First-principles data

crystal, system, theory, remark, "E_seg,min (from a substitutional site in bulk NiSi, negative if bound) [eV]"
Cu_Si substitutional defect at the (101) twin boundary in MnP-type NiSi, one solute atom per 1.01 nm², RPBE, not checked against measurements, -0.12